Simulation summary

Q: What does DFT (r2SCAN) give for beta-Dy2B4O9?
A: The average partial charge on dysprosium by Bader partitioning is 2.28 e, the average partial charge on boron by Bader partitioning is 2.43 e and the average partial charge on oxygen by Bader partitioning is -1.59 e.

Task: estimate the DFT (r2SCAN) result for orthorhombic Y4Co3Cu intermetallic (space group Pmm2).
Answer: average partial charge on yttrium by Bader partitioning 1.48 e, average partial charge on cobalt by Bader partitioning -1.48 e and average partial charge on copper by Bader partitioning -1.47 e

Task: estimate the DFT (r2SCAN) result for orthorhombic La2Fe9Al intermetallic (space group Cmmm).
Answer: average partial charge on lanthanum by Bader partitioning 1.33 e, average partial charge on iron by Bader partitioning -0.37 e and average partial charge on aluminum by Bader partitioning 0.71 e

Q: What does DFT (r2SCAN) give for tetragonal strontium magnesium rhodium arsenide (Sr2MgRh3As4) (space group P-4m2)?
A: The average partial charge on strontium by Bader partitioning is 1.40 e, the average partial charge on magnesium by Bader partitioning is 1.60 e, the average partial charge on rhodium by Bader partitioning is -0.54 e and the average partial charge on arsenic by Bader partitioning is -0.69 e.

Task: estimate the DFT (r2SCAN) result for CeAuAl3 (space group I4mm).
Answer: average partial charge on cerium by Bader partitioning 1.43 e, average partial charge on gold by Bader partitioning -3.15 e and average partial charge on aluminum by Bader partitioning 0.57 e

Task: estimate the DFT (r2SCAN) result for monoclinic FePd8Au2 intermetallic (space group C2/m).
Answer: average partial charge on iron by Bader partitioning 0.90 e, average partial charge on palladium by Bader partitioning -0.08 e and average partial charge on gold by Bader partitioning -0.15 e

Task: estimate the r2SCAN+rVV10 result for trigonal lithium strontium scandium chloride (LiSrScCl6) (space group P-31c).
Answer: average partial charge on lithium by Bader partitioning 0.91 e, average partial charge on strontium by Bader partitioning 1.66 e, average partial charge on scandium by Bader partitioning 2.03 e and average partial charge on chlorine by Bader partitioning -0.77 e

Q: What does DFT (r2SCAN) give for triclinic vanadium telluride (V2Te3) (space group P-1)?
A: The average partial charge on vanadium by Bader partitioning is 1.14 e and the average partial charge on tellurium by Bader partitioning is -0.76 e.

Q: What does r2SCAN+rVV10 give for orthorhombic Ca5Si2Te2 (space group Cmce)?
A: The average partial charge on calcium by Bader partitioning is 1.38 e, the average partial charge on silicon by Bader partitioning is -1.92 e and the average partial charge on tellurium by Bader partitioning is -1.53 e.

Task: estimate the DFT (r2SCAN) result for CuAg2Zn5 (space group I4/mmm).
Answer: average partial charge on copper by Bader partitioning -0.23 e, average partial charge on silver by Bader partitioning -0.23 e and average partial charge on zinc by Bader partitioning 0.14 e

Q: What does r2SCAN+U give for rhombohedral cesium lithium neptunium iodide (Cs2LiNpI6) (space group R-3m)?
A: The average partial charge on cesium by Bader partitioning is 0.87 e, the average partial charge on lithium by Bader partitioning is 0.91 e, the average partial charge on neptunium by Bader partitioning is 1.82 e and the average partial charge on iodine by Bader partitioning is -0.75 e.

Task: estimate the DFT (r2SCAN) result for tetragonal BiZrGe2O8 (space group I-4m2).
Answer: average partial charge on bismuth by Bader partitioning 2.36 e, average partial charge on zirconium by Bader partitioning 2.76 e, average partial charge on germanium by Bader partitioning 2.45 e and average partial charge on oxygen by Bader partitioning -1.25 e

Q: What does r2SCAN+rVV10 give for monoclinic calcium iridium antimonide (Ca2IrSb2) (space group C2/m)?
A: The average partial charge on calcium by Bader partitioning is 1.38 e, the average partial charge on iridium by Bader partitioning is -1.51 e and the average partial charge on antimony by Bader partitioning is -0.63 e.

Q: What does DFT (r2SCAN) give for Mg3Rh2Si3 (space group Pnma)?
A: The average partial charge on magnesium by Bader partitioning is 1.60 e, the average partial charge on rhodium by Bader partitioning is -2.12 e and the average partial charge on silicon by Bader partitioning is -0.19 e.

Q: What does r2SCAN+U give for tetragonal cobalt ruthenium oxide (CoRuO4) (space group I4_1md)?
A: The average partial charge on cobalt by Bader partitioning is 1.58 e, the average partial charge on ruthenium by Bader partitioning is 2.06 e and the average partial charge on oxygen by Bader partitioning is -0.91 e.

Task: estimate the r2SCAN+rVV10 result for monoclinic potassium magnesium chromium selenide (KMgCrSe3) (space group P2_1/m).
Answer: average partial charge on potassium by Bader partitioning 0.82 e, average partial charge on magnesium by Bader partitioning 1.63 e, average partial charge on chromium by Bader partitioning 1.24 e and average partial charge on selenium by Bader partitioning -1.23 e